Crystal	Symmetry	Theory	Nearest-neighbor distance averaged over all atoms [Å]	Unit cell dimension a [Å]	Average distance from the Cu site to its 12 nearest neighbors [Å]	observed
Cu	Fm-3m	PBEsol	2.523	3.568	2.523	a = 3.615 Å (polycrystal, electropolished, commercial-purity copper M1, X-ray diffraction)